Calculated properties

## bare Ta(110), O atom (in C5MoO5; bonded to C; one of 2 alike) of the adsorbed product of the step Mo(CO)6 → Mo(CO)5* + CO*, coverage 0.81 per nm²
r²SCAN ΔSCF on r²SCAN+rVV10 geometries results
remark: its lab check passed, but had no case like this; the product may have lower forms; a charge-transfer final state, so the main line may lie higher
core-level O 1s binding energy (from the Fermi level, calibrated to one measured line): 532.32 eV

## bare NiSi(010), in the setting Pnma, whose b is the shortest axis, O atom (bonded to C; one of 5 alike) of intact adsorbed Cr(CO)6, coverage 0.89 per nm²
RPBE ΔSCF on r²SCAN+rVV10 geometries results
remark: its lab check passed, but had no case like this; the thin slab distorts; the surface is metastable, as it has a lower form; at best metastable, as a reacted form is lower
core-level O 1s binding energy (from the Fermi level, calibrated to one measured line): 532.74 eV

## hydroxylated wurtzite ZnO(0001) with a bridging OH density of 5.6 × 10¹⁴ cm⁻², surface O atom (bonded to H and 2 Zn; donating an H bond to O; 0.1 Å above the adsorbate-free surface's top heavy atom) beside the adsorbed product of the step O-Ga(NMe2)2* + H2O → O-Ga(NMe2)(OH)* + HNMe2 (earlier: Ga(NMe2)3 monomer binds at O-H and loses NMe2 as HNMe2), 0.92 nm⁻² coverage
PBEsol ΔSCF on r²SCAN+rVV10 geometries results
remark: its lab check passed, but had no case like this; the slab has an unscreened polarization field; the slab's own field lowers the top's lines by roughly 0.2 eV against the substrate's; the product may have lower forms
core-level O 1s binding energy (from the vacuum level of the adsorbate-free surface, calibrated to one measured line): 533.62 eV
core-level O 1s binding-energy shift (relative to the substrate's own line): 0.10 eV

## a-InGaZnO₄ (6.9 OH/nm²), surface O atom (bonded to H and In; accepting an H bond from O, donating an H bond to O; level with the adsorbate-free surface's top heavy atom) beside the adsorbed product of the step O-Si(OEt)3* + H2O → O-Si(OH)(OEt)2* + EtOH (earlier: Si(OEt)4 binds at O-H and loses OEt as EtOH), 0.86 nm⁻² coverage
r²SCAN ΔSCF on r²SCAN+rVV10 geometries results
remark: its lab check passed, but had no case like this; one small patch, and a learned potential made the glass; the surface is metastable, as it has a lower form; the product may have lower forms
core-level O 1s binding energy (from the vacuum level of the adsorbate-free surface, calibrated to one measured line): 535.40 eV
core-level O 1s binding-energy shift (relative to the substrate's own line): 0.86 eV
initial-state part of the O 1s shift (relative to the substrate's own line): -0.29 eV
final-state (screening) part of the O 1s shift (relative to the substrate's own line): 1.15 eV